According to r2SCAN+rVV10, the reaction Hf(NMe2)4 → C8H23HfN4* + H* (by C-H scission; Hf(NMe2)4 = tetrakis(dimethylamido)hafnium) at a full inhibitor layer of 1,3-diisopropylimidazol-2-ylidene (bound by IiPr → IiPr*; 1.3 per nm²) on bare (111) face of copper (surface cell area 1.48 nm²) has a transition-state Bader charge of the reacting Cu atom of 0.07 e, a transition-state Bader charge of the reacting C atom of 0.47 e and a transition-state Bader charge of the reacting H atom of -0.26 e.